DFT (r2SCAN) run on Sc8P2As2BiSb3 (C2/m, no. 12) finished: energy of mixing from Sc4PAsBi2 and Sc4PAsSb2 in the Imma structure = -4.777 meV/atom